AM05 gives Pd7 W1 in No. 139 a mean density of states in a window of roughly ±0.4 eV centred on E_F of 0.873 states/eV per atom. r²SCAN gives a film with its surfaces parallel to the (100) planes of N5 Zr4 (~11 Å thick, outermost N replaced by P) a mean density of states in a window of roughly ±0.2 eV centred on E_F of 0.162 states/eV per atom. GGA-PBEsol predicts that a film with its surfaces parallel to the (010) planes of Ni1 Pt5 (roughly 12 angstroms thick) has a mean density of states in a window of roughly ±0.2 eV centred on E_F of 1.646 states/eV per atom, a spin polarisation in the vicinity of the Fermi level of -32.69 % and a maximum local spin moment of 0.759 Bohr magnetons. r²SCAN gives As1 Ba2 Bi1 Cd1 in No. 36 an E_f of -1.06 eV atom⁻¹. AM05 predicts that a B1 C2 Cs1 F8(010) slab in No. 11 (11.3 Å thick layer) has an IP of 6.88 eV. r²SCAN gives a La3 N2 S1(11-20) slab in No. 164 (9.5 Å thick layer) a mean density of states in a window of roughly ±0.2 eV centred on E_F of 0.371 states/eV per atom. HSE gives Al2 Co3 Ga2 Ir1 in No. 47 a calculated bandgap energy of 0.00 eV. HSE gives a (110) film of Mg4In3Ga2 (about 8 Å thick (on the ordered crystal's own axes)) a calculated bandgap energy of 0.00 eV. HSE gives a Cl5 Ni1 Rb2(100) slab in No. 107 (14.1 Å thick layer) a total magnetic moment per atom of 0.12 μB/atom. GGA-PBEsol predicts that a Sb2 Ti5 Zn1(100) slab in No. 140 (10.4 Å thick layer) has a work function φ of 4.24 eV. HSE gives the (010) surface of PtAg in Pmmn (9.4 Å film) (remark: doubtful: it includes the strain energy of another functional's geometry) an E_surf of 1.02 J/m^2. HSE gives the (11-20) surface of YZr2N3 in P-3m1 (9.8 Å film) (remark: doubtful: it includes the strain energy of another functional's geometry) an E_surf of 2.62 J/m^2. GGA-PBEsol predicts that the point defect V(Zn) (q = 0) (next to 4 Au, 4 Ca and 3 Zn) in Au4 Ca3 Zn7 in No. 2 (28-atom cell, chemical potentials of the pure elements) has a formation energy E_f of 0.77 eV. LDA predicts that vanadium replacing Al in zinc-blende AlP (on 1 of 27 sublattice sites) has a net spin magnetisation per cell of 2 Bohr magnetons and a maximum local spin moment of 2.144 Bohr magnetons. GGA-PBEsol gives the point defect P(O) (site 1 of 6) in O12 Y4 Zr3 in No. 2 (on 1 of 24 sublattice sites) a ΔE_sub of 6.83 eV. r2SCAN+rVV10 gives the point defect Zn(Ga) (site 3 of 4) in As7 B3 Ga4 in No. 8 (on 1 of 12 sublattice sites) a calculated E_gap (HOMO-LUMO) of 0.000 eV.